Calculated properties

1. potassium gold sulfide (KAuS) (#63): HSE06@PBE calculated energy band gap 2.96 eV